An O atom (bonded to 2 In and 1 Ga; 3.59 Å from the defect) at interstitial H (charge +1; as a hydroxyl; nearest metals In at 2.5 Å, In at 2.7 Å, Ga at 2.7 Å, Ga at 2.9 Å and In at 3.1 Å) in amorphous InGaZnO4 was studied in DFT-r2SCAN (remark: not checked against measurements; a learned potential made the glass; without the cell's charged background, about 0.2 eV higher per unit of positive charge; with the core hole its sign may differ), where its initial-state O 1s core-level binding energy shift relative to the O average in the defect-free film equals -0.11 eV and its initial-state contribution to the O 1s binding energy shift, referenced to the same atom with no defect present equals 0.04 eV.